Calculated properties

ZnRe<sub>2</sub>N<sub>4</sub> (Pbcm) by DFT-r2SCAN => G 95 GPa, modulus of elasticity 249 GPa
Fe<sub>9</sub>GaGe<sub>2</sub> (P4/mmm) by DFT-r2SCAN => G 69 GPa, modulus of elasticity 181 GPa
NiPd<sub>3</sub>Au<sub>2</sub>Al<sub>3</sub> (I4mm) by DFT-r2SCAN => G 46 GPa, modulus of elasticity 127 GPa
Ga<sub>5</sub>O<sub>6</sub>N (C2/m) by r2SCAN+rVV10 => G 71 GPa, modulus of elasticity 186 GPa
NiSe<sub>2</sub>O<sub>7</sub> (P-1) by r2SCAN+U+rVV10 => G 23 GPa, modulus of elasticity 60 GPa
MoNi<sub>6</sub>Si (Fm-3m) by DFT-r2SCAN => G 99 GPa, modulus of elasticity 261 GPa
La<sub>8</sub>Mo<sub>7</sub>O<sub>24</sub> (P-1) by r2SCAN+U => G 58 GPa, modulus of elasticity 155 GPa
ScRh3Ge2 (P-3m1) by DFT-r2SCAN => G 42 GPa, modulus of elasticity 115 GPa